hexagonal ruthenium (P63/mmc), (0001) cleavage through a layer of substitutional Cu on Ru sites, copper sheet concentration 7.9/nm², equivalent to 1 in every 2 primitive planar cells, neutral supercell, split at an interlayer distance of 2.13 Å / PBEsol on rescaled r2SCAN geometries (remark: not checked against measurements; may be of another magnetic state) / change in the work of rigid separation from the pure host value, per copper atom -0.87 eV / ideal cleavage strength (rigid separation, estimated at the opening where the r2SCAN stress peaks) 35.2 GPa / peak traction change Δσ_max/σ_max,0 relative to the pure crystal (estimated at the r²SCAN peak opening) -16.4 %